Computed values

Task: estimate the RPBE result for H2O adsorbed on bare IrO2(110) (coverage 0.83 per nm², intact) (remark: the thin slab distorts).
Answer: shortest bond from adsorbate O to surface Ir 2.15 Å

Task: estimate the r²SCAN result for Ti at the Σ17 (530)[001] STGB in bcc Mo (ground-state solute position, one solute per 0.87 nm² of boundary).
Answer: closest Ti-Mo separation at the solute atom 2.68 Å, Bader charge of solute Ti 1.22 e and volume of the Voronoi polyhedron around the Ti solute 16.4 Å^3

Task: estimate the rev-vdW-DF2 result for the reaction chain-C6* → 2 CCC* on Ru/Si-terminated CsCl-type RuSi(110) (chain-C6: a chain of bare carbon atoms) (remark: this method missed its lab check).
Answer: energy barrier for the surface reaction from the adsorbed initial state 1.69 eV

Q: What does rev-vdW-DF2//r2SCAN+rVV10 give for MoCl5 adsorbed on bare bixbyite Y2O3(111) (coverage 0.52 per nm², reacted: split into MoCl4 (on O and Y) and Cl (on Y), 1 Mo-Cl bond opened) (remark: not checked against measurements; other products may be lower)?
A: The reaction energy for chemisorption from the gas, with reaction at the surface (negative = exothermic) is -4.11 eV.

Q: What does CCSD(T)//ωB97X-D3(BJ) give for the reaction SnH2F2(g) + e⁻ → SnH2F⁺(g) + F⁻(g) + e⁻ (remark: not checked against measurements)?
A: The thermodynamic threshold (T = 0 K) is 9.83 eV.

Q: What does RPBE ΔSCF on r2SCAN+rVV10 geometries give for a C atom (in CO; bonded to O, and to Ru of the surface) of reacted COS (split into CO (on Ru) and S (on Ru)) on O(2×2)/Ru(0001) surface with hcp-site O at 1/4 ML coverage (θ = 0.99 nm⁻²) (remark: its lab check passed, but had no case like this; other products may be lower)?
A: The carbon 1s electron binding energy below the Fermi level after calibration against a single experimental peak is 285.44 eV.

Q: What does LAK + Boltzmann transport with a constant relaxation time give for Li4Ba3Bi4 in Immm (r2SCAN-relaxed structure, a < b < c) (remark: the same calculation in r2SCAN missed its lab check on Hall coefficients for a constant mean free path; without dispersion, so weakly bound layers or chains may lie too far apart; so anisotropic that a polycrystal's value can lie far from the mean)?
A: The low-field ordinary Hall constant at 295 K for a field applied along the a direction (positive if hole-like) is 26.9 ×10⁻¹⁰ m³/C, the weak-field ordinary Hall coefficient at 295 K with the magnetic field along the b axis is 168 ×10⁻¹⁰ m³/C, the ordinary Hall coefficient R0 in the low-field limit (T = 295 K, H ∥ c, negative for electrons) is 24.5 ×10⁻¹⁰ m³/C and the directional mean of the ordinary Hall coefficient for ωcτ ≪ 1 at 295 K (RH < 0 for electrons) is 73.1 ×10⁻¹⁰ m³/C.

Task: estimate the PBEsol result for the step edge parallel to [1-10] between (110) terraces of molybdenum disilicide (MoSi2) (C11b structure, unreconstructed, one layer high, from the vicinal (1 1 -1) surface with terraces 7.8 Å wide, third lowest-energy edge termination in PBEsol at midway chemical potentials, whose least coordinated atom is Mo with 5 neighbours, with 1 fewer Si atom per period than the crystal and its terraces would have, for the Si atom with 7 neighbours within 3.13 Å).
Answer: displacement u⊥ from the bulk lattice site (normal to the vicinal plane, positive outwards) -0.09 Å and mean bond strain with respect to the bulk crystal -1.2 %

Task: estimate the ωB97X-D3(BJ) result for gaseous SbCl5⁻ (doublet, anion of: antimony pentachloride).
Answer: minimum Sb–Cl distance between central atom and ligand 2.324 Å, longest center-to-ligand Sb–Cl distance 2.450 Å, θ_min(Cl–Sb–Cl) 89 degrees and widest Cl–Sb–Cl angle 171 degrees

Q: What does ωB97X-D3(BJ) give for gaseous B(SMe)3⁺ (doublet, cation of: tris(methanethiolato)borane)?
A: The zero-point vibrational energy (ZPVE) is 3.315 eV.

Task: estimate the transition-state theory on HSE06-D3(BJ)//r2SCAN+rVV10 result for the reaction [C2H3O2]* + MoCp2H2 → H* + [C2H3O2]MoH(C5H5)2* (MoCp2H2 = bis(cyclopentadienyl)dihydridomolybdenum) at a full inhibitor layer of acetic acid (bound by AcOH + OH* → C2H3O2* + H2O; 5.4 per nm²) on amorphous Al2O3 surface with an OH density of 7.2 nm⁻² (1.11 nm² surface unit cell, gas-phase pressure of 10 Pa) (remark: not checked against measurements; a higher saddle may lie on the way; an unconfirmed saddle; one patch of a glass that a learned potential made; other bonds change too; the product can fall back, so it assumes a further step that takes 1 s; the reference layer relaxed to a lower form; the slab has a lower form; with estimated vibrations).
Answer: log10 of the net rate per site in s⁻¹ at 150 °C, ignoring competing reactions -36.4, log10 of the net rate per site in s⁻¹ at 250 °C, ignoring competing reactions -29.6 and log10 of the net rate per site in s⁻¹ at 350 °C, ignoring competing reactions -25.4

Task: estimate the ωB97M-V//PBE0-D3(BJ) result for the gas-phase reaction AlCl2(StBu) → AlCl2(SH) + Me2C=CH2 (remark: not checked against measurements).
Answer: reaction enthalpy change, ΔH_rxn (298 K) 69.5 kJ/mol, reaction Gibbs free energy at 298 K and 1 bar 13 kJ/mol, reaction Gibbs free energy at 500 K and 1 bar -27 kJ/mol and reaction Gibbs free energy at 700 K and 1 bar -67 kJ/mol

Q: What does HSE06 (partly with r2SCAN force constants) + T-matrix and Boltzmann transport give for interstitial B in MgO in Fm-3m (charge +3, no free-carrier scattering) (remark: the same calculation in r2SCAN missed its lab check on dopants that give free carriers; the defect's scattering is probably a little low)?
A: The defect concentration for a 10% reduction in lattice thermal conductivity at room temperature is 1.7e+19 per cm³ and the defect concentration for a 50% reduction in lattice thermal conductivity at room temperature is 2.4e+20 per cm³.

Q: What does RPBE//r2SCAN+rVV10 give for the etch step CF3I(g) → CF3 (on 1 O and 2 Sr) + I (on 2 Sr) (CF3I breaking its C-I bond) on SrTiO3(001) (tetragonal phase, SrO termination, no adsorbates) (1.21 nm² surface cell) (remark: not checked against measurements)?
A: The activation energy from the adsorbed state is 1.94 eV, the TS energy relative to separated reactants is 1.42 eV and the activation barrier in the reverse direction is 4.54 eV.

Q: What does r²SCAN give for Sn in place of Al at the Σ = 5 (310) symmetric tilt grain boundary (tilt axis [001]) in θ-CuAl2 (on an Al site at a distance of 1.6 Å from the grain boundary plane, 1 solute atom per 0.91 nm² of boundary) (remark: not checked against measurements)?
A: The ΔE_seg from a substitutional site in bulk CuAl2 (negative = attractive) is -0.08 eV.

Task: estimate the LAK + Landauer transport result for the Σ13 (431)[-111] symmetric tilt grain boundary in CsCl-type RhAl (remark: the same calculation in r2SCAN missed its lab check on pure metals' clean boundaries).
Answer: areal resistance 5.99 fΩ m², average electron reflection coefficient 70.9 % and G/A (Landauer) 0.1185 ×10¹⁵ S/m²